We ran r²SCAN on an O atom (bonded to 2 In, 1 Ga and 1 Zn; 3.72 Å from the defect) at interstitial H (charge +1; as a hydroxyl; nearest metals Zn at 2.4 Å, Zn at 2.6 Å, In at 2.7 Å, Ga at 3.0 Å and In at 3.0 Å) in a-InGaZnO4 model prepared by cooling at 270 K/ps (remark: not checked against measurements; a learned potential made the glass; includes a lasting rearrangement of the glass; without the cell's charged background, about 0.2 eV higher per unit of positive charge; with the core hole its sign may differ) and found that its initial-state O 1s core-level shift (CLS) from the mean O binding energy in the defect-free film is 0.53 eV and its change in the atom's initial-state O 1s binding energy on introducing the defect is -0.07 eV.